Simulation summary

Crystal; Symmetry; Functional; Remark; Mixing energy relative to Ba2LaTaO6 and Sr2LaTaO6 in the C2/m structure [meV/atom]
TaLaSrBaO6; Cm; MS0; doubtful: the cell and its end members may not have kept one structure; 4.542